First-principles data

* Ni3Sn3Bi(010) surface (Cm, #8), film 6.1 angstroms in thickness: r2SCAN+rVV10 calculated Eg 0.00 eV